Computed values

1. GeSiO4 [P21], (001) surface, 21.4 Å film: PBE surface energy γ 1.46 J m-2
2. ScVTe10 [Amm2]: PBE+D3(BJ) unit cell dimension a 13.39 Å, lattice parameter b 3.863 Å, unit cell dimension c 14.35 Å, density ρ 6.138 g/cm³, mean nearest-neighbour distance 2.829 Å, avg. interlayer spacing 7.174 Å
3. Ti₂S₂Se [P3̄m1, #164], 2D slab, 2-layer-thick film: PBE+D3(BJ) E_vac − EF 4.60 eV
4. pyrite-type nickel disulfide [Pa3̄, #205], (001) surface, 5.5 Å thick: PBE E_vac − EF 4.83 eV
5. fluorite calcium fluoride, neutral Caᵢ center, supercell of 24 atoms, under fluorine-rich conditions: LDA formation energy E_f 16.81 eV
6. CdZnTe₂ [I4̄2d, #122], (110) surface, 4.5 Å thick: HSE06@PBE EA 2.94 eV
7. Ta₃NbC₄ [P4/mmm, #123]: PBE elastic tensor component C33 733.3 GPa, elastic tensor component C44 184.5 GPa
8. KBiPb [Imma, #74]: PBEsol (remark: doubtful: the k-mesh, or the interpolation on it, may be too coarse) DOS within ~0.4 eV of EF 0.410 states/eV per atom